When a 4-atom nickel nucleus on the surface of monolayer MoS$_2$ (non-reacted adsorption configuration) is calculated with GGA-PBEsol (remark: the same calculation in r2SCAN+rVV10 missed its lab check), the energy of the heaped or upright form less the flat-lying form is 0.71 eV. We ran HSE on Sn substitutional at the Ga site of freestanding single-layer GaSe (remark: not checked against measurements) and found that its formation energy when neutral (from α-Sn and solid Ga) is 1.89 eV. When a single NbOCl$_2$ sheet adopting the NbOI$_2$ crystal structure (at +2% strain along the metal-oxygen chain axis with the other axis held, uniform polarization reversal at fixed lattice) is calculated with r²SCAN (remark: not checked against measurements), the switching barrier is 101.96 meV per 8-atom cell. We ran r²SCAN on PBEsol geometries on randomly placed Si vacancies in Ta2Si (I4/mcm) (6.2 per 100 lattice sites, or 19% of the Si sites) and found that its density of states at the Fermi level is 0.63 states/(eV atom). We ran RPBE//rev-vdW-DF2 on the reaction CH2NC* → CH2* + CN* on Cu(111) (remark: not checked against measurements) and found that its reaction energy (each species adsorbed separately) is 0.50 eV. We ran transition-state theory on r²SCAN+rVV10 on (1-ethyl-1,4-cyclohexadiene)(ethylbenzene)ruthenium adsorbed on a full inhibitor layer of acetic acid (bound by AcOH + NH2* → C2H3O2* + NH3; 4.3 per nm²) on amorphous Si$_3$N$_4$ surface with 4.3 NH$_2$ nm⁻² and 4.3 NH nm⁻² (1.16 nm² supercell) (remark: not checked against measurements; crowded by its periodic images; one patch of a glass that a learned potential made; the slab has a lower form; with estimated vibrations) and found that its Arrhenius activation energy of molecular desorption (250 °C) is 0.85 eV, its log10 of the prefactor of molecular desorption in s⁻¹ (250 °C) is 19.1, its log10 of the rate constant of molecular desorption in s⁻¹ (150 °C) is 8.9, its log10 of the rate constant of molecular desorption in s⁻¹ (250 °C) is 10.9 and its log10 of the rate constant of molecular desorption in s⁻¹ (350 °C) is 12.2. We ran DD-PBE0 on HSE06 geometries on the Al-O pair (Al$_\text{Si}$–O$_\text{i}$) in Si (charge 0, spin 1/2, about Cs symmetry, nucleus: Si with 4 Si at 2.35 to 2.36 Å, 5.74 Å from the atom with the most spin) (remark: this charge is never the stable one; probably depends on the cell's size; sensitive to the k-mesh) and found that its net spin on the atom (in its Voronoi cell) is 0.015 electrons. We ran HSE06 (partly with r²SCAN force constants) + T-matrix and Boltzmann transport on substitutional Pt on the Si site (Pt$_\text{Si}$) in zinc-blende SiC (1×10²⁰ cm⁻³ of defects in the +2 charge state, neglecting phonon-carrier scattering) (remark: the same calculation in r2SCAN missed its lab check on dopants that give free carriers; the defect's scattering is probably a little low; from a small supercell, whose images affect the defect strongly) and found that its lattice thermal conductivity at 200 K is 202 W/(m K), its lattice thermal conductivity at 400 K is 147 W/(m K) and its lattice thermal conductivity at 600 K is 114 W/(m K). We ran optB88-vdW//rev-vdW-DF2 on BBr adsorbed on the Mo(321) surface (remark: the same calculation in rev-vdW-DF2 missed its lab check; some starts fell apart, so it may be short-lived) and found that its formation energy (against BH3(g), HBr(g) and H2(g)) is -2.77 eV. When a Pca2_1 Hf$_{0.5}$Zr$_{0.5}$O$_2$ (100) slab in vacuum (6 cation layers) (c as the polar axis, Hf layers alternating with Zr layers, each surface carrying 1 adsorbed HCl per 26 Å²) is calculated with r²SCAN+rVV10 (remark: not checked against measurements), the change from the bulk in the spacing between cation layers 1 and 2 (counted from the polarization's positive face) is 0.6 %, the change from the bulk in the spacing between cation layers 2 and 3 (counted from the polarization's positive face) is 0.4 %, the change from the bulk in the spacing between cation layers 3 and 4 (counted from the polarization's positive face) is 0.3 %, the change from the bulk in the spacing between cation layers 4 and 5 (counted from the polarization's positive face) is 0.5 % and the change from the bulk in the spacing between cation layers 5 and 6 (counted from the polarization's positive face) is 0.6 %. We ran rev-vdW-DF2 on r²SCAN+rVV10 geometries on one Ar atom in B/P co-doped amorphous silica (3 B and 2 P per 14 Si, Si$_{28}$B$_6$P$_4$O$_{75}$ supercell) (at one cell's bottleneck, in a ring of 5 Si, 3 B, 2 P and 10 O atoms, centred 1.95 Å from the nearest atom of the undisturbed glass, closest contact Ar to B 2.56 Å) (remark: not checked against measurements; the glass is a bond-switching model) and found that its barrier to permeation (highest point of the easiest path through the glass, relative to the free gas) is 1.35 eV and its barrier to diffusion (highest point of the easiest path through the glass, relative to the lowest site) is 1.52 eV. We ran r²SCAN+rVV10 on rev-vdW-DF2 geometries on an ordered monolayer of the aminosilane C14H16F17NSi (O-H* + R-SiMe2(NMe2) → O-SiMe2R* + HNMe2, R = 1H,1H,2H,2H-perfluorodecyl) on α-quartz SiO2(0001) with 9.7 geminal silanols per nm² (3.25 molecules per nm², 2 per cell) (remark: this kind of calculation missed its lab check; such changes were mostly too negative) and found that its change in work function on coating (the step in the vacuum level, with no band bending) is 0.49 eV. We ran ωB97M-V//ωB97X-D3(BJ) on the gas-phase dissociation AlBr3(thf)⁺ → AlBr2(thf) + Br⁺ (thf: tetrahydrofuran) (remark: not checked against measurements) and found that its dissociation energy at 0 K is 7.15 eV. When interstitial O (O$_\text{i}$) in monoclinic HfO$_2$ (spin-polarized, total moment 0 μB at charge state 0 and 1 μB at charge state -1) is calculated with r²SCAN (remark: a lower electronic state was found; one charge is never the lowest (negative U); one vibration describes it poorly; such barriers missed their lab check, and real ones can be far lower), the classical capture barrier from the configuration-coordinate curves (electron capture at charge 0) is 0.07 eV. When CH$_3$C* → CH$_3$* + C* on Pt(111) is calculated with rev-vdW-DF2 (remark: this method missed its lab check), the activation barrier from the adsorbed reactant is 1.80 eV. We ran r²SCAN+rVV10 on an isolated slab with 8 metal-atom layers built from bulk P42/nmc ZrO$_2$ in the (112) orientation (indexing cell: 3.6 × 3.6 × 5.2 Å, supercell: 1×2, surfaces: bare) (remark: not checked against measurements; it may have no barrier to the lower form; only metastable) and found that its polar displacement of the cations relative to the anions in the film's middle (in-plane magnitude) is 0.035 Å and its polar displacement of the cations relative to the anions in the film's middle (out-of-plane magnitude) is 0.004 Å. We ran LDA on La,Nb-codoped polar orthorhombic ZrO$_2$ (Pca2₁) with 6.25% La and 6.25% Nb on the cation sites (ε$_{biax}$ = 0%, (001) film, one Zr$_{28}$La$_2$Nb$_2$O$_{64}$ SQS, monodomain, axes: 1 long, 3 along P (P = 0 in fluorite)) (remark: not checked against measurements) and found that its elastic constant C11 is 371 GPa, its elastic constant C22 is 383 GPa, its elastic constant C33 is 355 GPa, its elastic constant C23 is 136 GPa, its elastic constant C13 is 124 GPa and its elastic constant C12 is 157 GPa. When the gas-phase dissociative ionization e⁻ + Ge(allyl)Me3 → Ge(allyl)Me2 + CH3⁺ + 2 e⁻ is calculated with r²SCAN-D4//ωB97X-D3(BJ) (remark: not checked against measurements), the thermochemical threshold energy at 0 K is 13.27 eV. We ran HISS on interstitial O in amorphous In-Zn oxide (In:Zn = 2:1) (at a site where it rests at charge 0 as a peroxide ion, with O bonded to In at 2.21 Å, In at 2.27 Å, In at 2.27 Å, and O bonded to In at 2.09 Å, In at 2.36 Å, In at 2.64 Å, Fermi level at the conduction band minimum, against ½O2) (remark: a learned potential made the glass; not checked against measurements, and a related check on crystals missed; one site in one model) and found that its formation energy (charge 0) is 0.82 eV and its formation energy (charge -2) is -1.40 eV. We ran r²SCAN on interstitial B in zinc-blende GaAs (F-43m) (in the lowest form on its migration path) (remark: a rival form or path lies close; this method missed its lab check) and found that its lowest principal value of the elastic dipole (positive if it expands the crystal) (charge +1, Fermi level at the valence band top) is 1.1 eV, its middle principal value of the elastic dipole (positive if it expands the crystal) (charge +1, Fermi level at the valence band top) is 7.9 eV and its highest principal value of the elastic dipole (positive if it expands the crystal) (charge +1, Fermi level at the valence band top) is 16.8 eV. When O adatom on clean Ni(100) (areal density of adsorbates: 1.04 nm⁻²) is calculated with rev-vdW-DF2 (remark: the same calculation in r2SCAN+rVV10 missed its lab check), the adsorption energy (negative if bound) is -5.87 eV and the adsorption energy (against half a free O2 molecule) is -2.78 eV. We ran LAK on r²SCAN geometries on a Zn atom (bonded to 4 O; 2.35 Å from the defect) at interstitial H (charge +1; as a hydroxyl; nearest metals Ga at 2.2 Å, Zn at 2.3 Å, Zn at 2.4 Å, In at 3.1 Å and Ga at 3.1 Å) in low-density amorphous InGaZnO$_4$ (4.75 g/cm³) (remark: such values missed their lab check; a learned potential made the glass; includes a lasting rearrangement of the glass) and found that its quadrupole coupling C_Q of ⁶⁷Zn is 12.2 MHz. We ran detailed balance with unit sticking on optB88-vdW//rev-vdW-DF2 on SiCl(CH$_3$)$_3$ adsorbed on the Ir(111) surface (remark: the same calculation in rev-vdW-DF2 missed its lab check on binding energies) and found that its log10 of the desorption rate constant in s⁻¹ (200 °C) is 9.0, its log10 of the desorption rate constant in s⁻¹ (300 °C) is 10.1 and its log10 of the desorption rate constant in s⁻¹ (400 °C) is 10.9. We ran r²SCAN-D4//ωB97X-D3(BJ) on the H-loss channel forming SeCl⁻ in DEA to gaseous SeHCl (remark: not checked against measurements) and found that its thermochemical threshold energy at 0 K is 0.60 eV. When wurtzite AlN co-doped with Zn (16.7% of cation sites) and Hf (16.7% of cation sites) ((0001) film, -2% biaxial strain, one Al$_{32}$Zn$_8$Hf$_8$N$_{48}$ SQS, single-domain) is calculated with r²SCAN+rVV10 (remark: not checked against measurements), the piezoelectric constant e33 is 1.62 C/m², the piezoelectric constant e31 is -0.74 C/m², the piezoelectric constant e15 is -0.46 C/m² and the piezoelectric constant e31,f of a clamped film is -1.40 C/m². When the gas-phase dissociation TiCl2(NEt2)⁺ (rearranged) → TiCl(NEt2)⁺ + Cl is calculated with ωB97M-V//ωB97X-D3(BJ) (remark: not checked against measurements), the dissociation energy at 0 K is 3.64 eV. When Nb at an Ru lattice site, (0001)⟨11-20⟩ edge dislocation, in hexagonal Ru (P6$_3$/mmc, No. 194) (b = 1/3⟨11-20⟩, line direction ⟨1-100⟩, slip plane (0001), one defect per 9.3 Å of dislocation line) is calculated with r²SCAN on PBEsol geometries (remark: this method missed its lab check in other metals), the binding energy to the dislocation (positive if they attract) is 1.26 eV. When F in place of one Ni atom 4.3 Å below the Al-terminated NiAl(100) surface (F relaxes off the site) is calculated with rev-vdW-DF2 (remark: this method missed its lab check on pure metals; the clean slab may be magnetic), the substitution energy (F taken from gaseous HF minus ½ H2, Ni returned to ferromagnetic solid Ni) is 1.43 eV. We ran r²SCAN + Landauer transport on the Σ9 (221)[1-10] symmetric tilt grain boundary in CsCl-type RuAl doped with interstitial nitrogen (with 1.25 solute atoms per square nanometre) (remark: this method missed its lab check on pure metals' clean boundaries; may not be converged) and found that its specific resistance added to the clean boundary's is 0.133 fΩ m², its specific resistance is 0.983 fΩ m², its mean electron reflection probability is 57.5 % and its Landauer conductance per area is 0.5854 ×10¹⁵ S/m². When the gas-phase dissociative ionization e⁻ + GeMe2F2 → GeMeF2 + CH3⁺ + 2 e⁻ is calculated with r²SCAN-D4//ωB97X-D3(BJ) (remark: not checked against measurements), the thermochemical threshold energy at 0 K is 13.37 eV. When one Kr atom in amorphous carbon-doped silicon oxide (SiCOH) with a methyl/Si molar ratio of one third (represented by Si$_{30}$C$_{10}$O$_{55}$H$_{30}$) (at the diffusion-path bottleneck for a single cell, surrounding ring of 12 Si and 12 O, nearest atom of the undisturbed glass 1.58 Å from the centre, closest gas–glass pair Kr–H at 2.65 Å) is calculated with transition-state theory on r²SCAN+rVV10 (remark: not checked against measurements; the glass is a bond-switching model; uncertain by an order of magnitude or more; a real film may be far more permeable), the log10 of the permeability in mol/(m s Pa) (that cell's, dilute gas, 25 °C) is -24.8, the log10 of the permeability in mol/(m s Pa) (that cell's, dilute gas, 200 °C) is -20.7 and the log10 of the permeability in mol/(m s Pa) (that cell's, dilute gas, 400 °C) is -18.7. When the reaction O-H* + Ru(cymene)(chd) → O-Ru(chd)(cymene·H)* (Ru(cymene)(chd) = (1,3-cyclohexadiene)(p-cymene)ruthenium) on amorphous Al2O3 with 7.2 OH per nm² (1.11 nm² cell) is calculated with rev-vdW-DF2//r²SCAN+rVV10 (remark: not checked against measurements; one patch of a glass that a learned potential made; the slab has a lower form), the reaction energy (from the separated reactants to the adsorbed products) is 0.06 eV.